Simulation summary

Crystal, Symmetry, Method, Shear modulus [GPa], Young's modulus [GPa], Poisson ratio, Density [g/cm³], Hydrostatic bulk modulus [GPa], Universal anisotropy index, experiment
monoclinic Zn2Pt2Zr, #11, r2SCAN, 45.1, 124, 0.38, 12.8, 170, 1.0, -
tetragonal SnBa4Te5, #79, r2SCAN+rVV10, 17.2, 43.7, 0.27, 5.23, 31.6, 2.2, -
rhombohedral Al8Sc3La, #160, r2SCAN, 62.3, 150, 0.21, 3.53, 85.5, 0.07, -
orthorhombic URb2Se3S, #71, r2SCAN+rVV10, 12.1, 32.2, 0.33, 4.78, 30.4, 8.4, -
triclinic C10H11NO3S, #2, r2SCAN+rVV10, 7.0, 18.0, 0.28, 1.56, 13.0, 1.5, -
LuCoGa5, P4/mmm, r2SCAN, 61.1, 153, 0.25, 8.45, 101, 0.11, -
Nb2CoPt5, Amm2, r2SCAN, 104, 275, 0.32, 16.6, 255, 0.20, -
orthorhombic PbBaSi2O6, #63, r2SCAN, 37.3, 94.6, 0.27, 5.26, 66.7, 1.4, -
KCeS2, R-3m, r2SCAN+rVV10, 26.6, 66.2, 0.24, 3.62, 42.4, 0.55, -
tetragonal Sn2Ag2Ba, #139, r2SCAN, 16.4, 44.5, 0.36, 7.20, 51.1, 0.62, "density = 7.47 g/cm³ (ThCr2Si2 type, X-ray density, X-ray diffraction)"
monoclinic In2MnF8, #12, r2SCAN+U, 31.9, 84.8, 0.33, 4.90, 72.6, 2.8, -
orthorhombic FeYbB4, #55, r2SCAN, 194, 437, 0.13, 8.21, 192, 0.13, -
tetragonal Al4Au3PdSr2, #115, r2SCAN, 28.5, 76.8, 0.35, 7.78, 83.2, 0.59, -
hexagonal Ca2Li2Si2O7, #178, r2SCAN, 51.8, 130, 0.26, 2.83, 89.4, 0.23, -
triclinic Fe2O(SO4)2·7H2O, #2, r2SCAN+U+rVV10, 13.9, 35.2, 0.27, 2.29, 23.0, 1.8, "density = 2.286 g/cm³ (amarantite, single crystal)"
Na3LiMn2O6, C2/m, r2SCAN+U, 86.0, 208, 0.21, 4.01, 120, 0.27, -
C10H10Br2N2O3, P-1, r2SCAN+rVV10, 4.1, 11.1, 0.35, 2.10, 10.7, 6.4, -
hexagonal AlMnSm3S7, #173, r2SCAN, 35.2, 89.2, 0.27, 4.86, 63.7, 0.35, -
tetragonal Zn3Y2Ca, #123, r2SCAN, 33.9, 83.9, 0.24, 4.94, 53.2, 0.43, -
trigonal Sr3TeS2, #164, r2SCAN+rVV10, 30.9, 76.1, 0.23, 4.16, 47.2, 0.61, -
B1 indium monoselenide, -, r2SCAN, 11.9, 33.4, 0.40, 6.39, 57.8, 0.73, "bulk modulus = 51.2 GPa (rock-salt, high-pressure phase, extrapolated to zero pressure, powder XRD); InSe (phase not stated): density = 5.55 g/cm³"
monoclinic C7H3NO4Pb, #14, r2SCAN+rVV10, 7.8, 21.2, 0.36, 3.43, 21.8, 2.7, -
Ru2Ir3Zn, P4/mmm, r2SCAN, 165, 418, 0.26, 16.8, 291, 0.29, -
tetragonal Cu4Pd4Fe, #139, r2SCAN, 59.5, 160, 0.35, 10.3, 173, 1.2, -
orthorhombic Zr3Sc, #25, r2SCAN, 46.6, 118, 0.27, 5.60, 84.6, 0.06, -
trigonal calcium magnesium nitride (CaMg2N2), #164, r2SCAN, 82.2, 198, 0.20, 2.97, 110, 0.61, -
Sc2MgHf, R-3m, r2SCAN, 36.0, 90.3, 0.25, 5.13, 61.2, 1.9, -
monoclinic Ga3ZnCa3, #12, r2SCAN, 29.2, 72.4, 0.24, 3.93, 46.4, 0.19, -
monoclinic Na2Sb4O7, #15, r2SCAN, 14.2, 35.4, 0.24, 4.49, 19.7, 2.5, density = 4.58 g/cm³
tetragonal Au6Cu, #123, r2SCAN, 19.3, 55.2, 0.43, 16.4, 137, 15, -
tetragonal Ga2Zn6Ca, #123, r2SCAN, 37.0, 95.1, 0.29, 6.32, 73.7, 0.79, -
orthorhombic CoY4Te, #62, r2SCAN, 29.5, 75.1, 0.27, 5.71, 54.3, 0.53, -